Computed values

| Crystal | Space group | Method | ρλ product along the least favorable axis [×10⁻¹⁶ Ω m²] |
|---|---|---|---|
| ZrZn2Sn | P4/mmm | DFT-r2SCAN | 15.6 |